First-principles data

A neutral Sn self-interstitial in TiSnTaS₆ (space group No. 8) (supercell of 27 atoms) was studied in HISS, where its density of states N(E) averaged over approximately E_F ± 0.4 eV equals 0.299 states/eV per atom. Within DFT-PBEsol, the (110) surface of Sc₂NiAl (space group No. 123) (6.8 Å thick film) is found to have a computed electronic band gap of 0.00 eV. A neutral vacant Ni site (next to 3 As) in La₂Ni₂AsP (space group No. 187) (24-atom cell, chemical potentials of the pure elements) was studied in PET-OMat-S (machine-learned potential), where its ΔE_f equals 0.56 eV. A neutral Co-on-Rh antisite defect in CaRhCoP₂ (space group No. 119) (supercell of 25 atoms) was studied in r2SCAN+rVV10, where its density of states N(E) averaged over approximately E_F ± 0.4 eV equals 0.426 states/eV per atom, its spin polarisation near the Fermi level equals 19.37 %, its net spin magnetisation per cell equals 6.59 μB and its maximum spin magnetic moment on a single atom equals 1.113 μB. Within r2SCAN+SOC, a neutral La-on-Nb antisite defect in LaNb₂Al₄ (space group No. 139) (28-atom cell, chemical potentials of the pure elements) is found to have a ΔE_f of 1.14 eV. Within r2SCAN+SOC, AgIn (space group No. 191) is found to have a computed electronic band gap of 0.00 eV. Within DFT-HSE06, La2Ti13Se12 (space group P1) (middle pair) (remark: doubtful: it includes the strain energy of another functional's geometry) is found to have an E(pair) − E(isolated defects) of -1.533 eV. Ta₂CrC₃ (space group No. 164) was studied in DFT-r2SCAN, where its unit cell dimension a equals 3.131 angstrom and its unit-cell parameter c equals 14.85 angstrom. Within r2SCAN+D3(BJ), As substituting for Ge in Hf3GeCN (space group P-3m1) (1 in 6) is found to have a density of states N(E) averaged over approximately E_F ± 0.4 eV of 0.322 states/eV per atom. Within rigid-ion Morse (force field), the (010) surface of Al2O3 (space group P21/c) (12.0 Å film) is found to have a surface energy σ of 2.02 J m⁻². Experiment gives Al2O3 (phase not stated) a mean surface energy of 0.905 J/m² (face). ordered Li₂Te₀.₂₅S₀.₇₅ (space group No. 221) was studied in DFT (LDA), where its directionally averaged hole effective mass (harmonic mean) equals 0.598 m_e. LiAgCuPS4 (space group Aem2) was studied in SCAN (remark: doubtful: it includes the strain energy of another functional's geometry), where its ΔH_mix relative to Ag₂CuPS₄ (Aem2) and Li₂CuPS₄ (Aem2) equals 2.672 meV atom⁻¹. A neutral Te-on-Ge antisite in CoGeTe (space group Pbca) (24-atom cell) was studied in r2SCAN+rVV10 (remark: doubtful: the moment doesn't fit the electron count, so bands are partly filled on this k-mesh), where its net spin magnetisation per cell equals 1.557 μB and its maximum spin magnetic moment on a single atom equals 0.558 μB. FeNi₄Al (space group No. 12) was studied in EAM (force field), where its shear modulus (VRH average) equals 48.81 GPa, its isotropic Young's modulus in the Voigt–Reuss–Hill (VRH) scheme equals 127.8 GPa, its ν_VRH equals 0.309, its longitudinal wave speed c_L in a polycrystal equals 4.848 km/s, its shear sound speed (polycrystalline) equals 2.550 km/s and its Debye temperature derived from elastic moduli equals 373.9 K. Within DFT-PBEsol, a neutral Rh self-interstitial in BaRh₂Zn₂ (space group No. 139) (25-atom cell, chemical potentials of the pure elements) is found to have a ΔE_f of 1.13 eV. A H dopant on an O site in tetragonal SrMoO₄ (6.25% H-doped) was studied in DFT-PBEsol, where its net spin magnetisation per cell equals 1 μB. A Hg dopant on a Zn site in Fr₂ZnSe₂ (space group No. 72) (1 in every 6 substituted) was studied in DFT-HSE06 (remark: doubtful: it includes the strain energy of another functional's geometry), where its energy of substitution equals 1.08 eV. A neutral vacant Ni site in Co₂NiAl₃ (space group No. 156) (supercell of 54 atoms) was studied in DFT-PBEsol, where its density of states N(E) averaged over approximately E_F ± 0.4 eV equals 0.697 states/eV per atom, its spin polarisation near the Fermi level equals -36.66 %, its net spin magnetisation per cell equals 21.62 μB and its maximum spin magnetic moment on a single atom equals 1.338 μB. Within r2SCAN+D3(BJ), In₅AlN₅As (space group No. 1) is found to have a density of states N(E) averaged over approximately E_F ± 0.4 eV of 0.061 states/eV per atom. A Ni dopant on a Co site (site 2 of 2) in Co₃Cu₄ (space group No. 166) (8.33% Ni-doped) was studied in DFT-r2SCAN, where its density of states N(E) averaged over approximately E_F ± 0.4 eV equals 0.578 states/eV per atom, its spin polarisation near the Fermi level equals -48.30 %, its net spin magnetisation per cell equals 20.13 μB and its maximum spin magnetic moment on a single atom equals 1.942 μB. Within DFT (LDA), a neutral vacant S site (4-fold site) in MnCr₂S₄ (space group No. 2) (28-atom cell, chemical potentials of the pure elements) (remark: doubtful: it includes the strain energy of another functional's geometry) is found to have a ΔE_f of 2.87 eV. Within DFT-HSE06, a neutral Mo-on-Ta antisite (next to 6 Se) in TaMoSe3Te (space group Pmm2) (24-atom cell) (remark: doubtful: the cell's symmetry or starting geometry may have kept it from a lower structure) is found to have a density of states N(E) averaged over approximately E_F ± 0.4 eV of 0.399 states/eV per atom. LaCo₄B₄ (space group No. 86) was studied in DFT-r2SCAN, where its unit cell dimension a equals 7.090 angstrom and its unit-cell parameter c equals 3.765 angstrom. In the lab, it shows a = 7.151, c = 3.811 Å (298 K). The (001) surface of Co₄Ni (space group No. 12) (10.5 Å thick film) was studied in DFT-PBEsol, where its density of states N(E) averaged over approximately E_F ± 0.2 eV equals 1.285 states/eV per atom, its spin polarisation near the Fermi level equals -75.43 % and its maximum spin magnetic moment on a single atom equals 1.837 μB. Mg₃Y₃PdGa₂ (space group No. 157) was studied in OFR2, where its density of states N(E) averaged over approximately E_F ± 0.4 eV equals 0.717 states/eV per atom. A neutral Al self-interstitial in In₃Al₂AsSb₄ (space group No. 5) (30-atom cell, chemical potentials of the pure elements) was studied in r2SCAN+SOC (remark: doubtful: it includes the strain energy of another functional's geometry), where its ΔE_f equals 2.68 eV. Within DFT-PBEsol, ScV₂B₆ (space group No. 191) is found to have a formation energy of -0.84 eV per atom. The (100) surface of Ni2Cu (space group C2/c) (9.5 Å film) was studied in DFT-HSE06 (remark: doubtful: the cells may be in different spin or electronic states, so their differences needn't come from the stated change), where its density of states N(E) averaged over approximately E_F ± 0.2 eV equals 0.263 states/eV per atom, its spin polarisation near the Fermi level equals -7.09 % and its maximum spin magnetic moment on a single atom equals 1.050 μB. Within MGGAC, the (10-10) surface of Sc₆RuP₂ (space group No. 189) (6.2 Å thick film) is found to have a density of states N(E) averaged over approximately E_F ± 0.2 eV of 0.947 states/eV per atom. Zn15CdS10Te6 (space group P3m1) (far pair) was studied in DFT (LDA) (remark: doubtful: it includes the strain energy of another functional's geometry), where its E(pair) − E(isolated defects) equals -0.047 eV. A sheet of Sn2S3Se (space group P-1) (2 layers) was studied in HSE06+D3, where its computed smallest direct gap equals 2.067 eV. Hf₂ZrCo (space group No. 36) was studied in SevenNet-l3i5 (machine-learned potential), where its atomic volume equals 19.5 Å3/atom.